DFT results

CdPaF6 [Fm-3m] by HSE → calculated Eg 2.83 eV
Ti2Te2S [P21/m] by r²SCAN → calculated Eg 0.00 eV
Pr2NdPmN4 [P2/m] by HSE (remark: 4f levels left out) → calculated Eg 0.56 eV
HfZrRh2Sb2 [R3m] by HSE → calculated Eg 1.50 eV
WO2Br2 [Cc] by HSE → calculated Eg 2.00 eV
NiPdSi2 [Pmc21] by r²SCAN → calculated Eg 0.00 eV
Mn4FeO8 [C2/m] by r2SCAN+U → calculated Eg 0.34 eV
Ag2SnSe3 [Cmc21] by HSE → calculated Eg 0.69 eV [measured: Ag2SnSe3 (phase not stated): band gap 0.81 eV (293 K, photoelectric measurements)]
Ni(NH3)2Cl2 [C2/m] by HSE → calculated Eg 4.38 eV
LaTbNBr3 [C2/m] by HSE (remark: 4f levels left out) → calculated Eg 2.78 eV
Cd3MnTe4 [Pmm2] by HSE → calculated Eg 2.01 eV
C21H30AuF6Sb [R3] by r2SCAN+rVV10 → calculated Eg 3.90 eV
K2CaCl6 [C2/m] by r2SCAN+rVV10 → calculated Eg 3.05 eV
K2V2O5 [C2/m] by HSE → calculated Eg 3.25 eV
CsFe2SnBr8 [P1] by r2SCAN+U+rVV10 → calculated Eg 1.35 eV
Pb2SbBr [R-3m] by HSE → calculated Eg 0.09 eV
Ce2PrPm3N6 [C2/m] by r²SCAN (remark: 4f levels left out) → calculated Eg 0.00 eV
Sb2TeBr [R-3m] by HSE → calculated Eg 0.28 eV
Zr2TeSe3 [C2/m] by HSE → calculated Eg 0.37 eV
C12H9BrN2O [P-1] by HSE → calculated Eg 3.53 eV
C6H12N2O4 [P21] by HSE → calculated Eg 6.21 eV
MgGa2TeSe3 [P1] by HSE → calculated Eg 2.63 eV
orthorhombic ZnGeN2 by GW (G0W0 from r2SCAN) → calculated Eg 3.45 eV [measured: band gap 3.2 eV]
struvite (NH4MgPO4·6H2O) by HSE → calculated Eg 6.72 eV
CaTi2Al20 [Fd-3m] by r²SCAN → calculated Eg 0.00 eV
PdF2 [P3121] by HSE → calculated Eg 2.83 eV
AcScPuO6 [P-31c] by r²SCAN → calculated Eg 0.83 eV
C21H16N2O [Cc] by HSE → calculated Eg 2.24 eV
V12IrAl3 [Pmmm] by r²SCAN → calculated Eg 0.00 eV
LiPdPSe4 [I4/mcm] by HSE → calculated Eg 1.51 eV
CaLa3Ag4 [P4/mmm] by r²SCAN → calculated Eg 0.00 eV
CsKSb2O4 [C2] by r²SCAN → calculated Eg 2.72 eV